Calculations on Mg2CdSc6In3 in C2/m with LAK (remark: doubtful: it includes the strain energy of another functional's geometry) yield an alloy formation enthalpy from the P4/mmm parent compounds MgSc2In and CdSc2In of 4.726 meV/atom.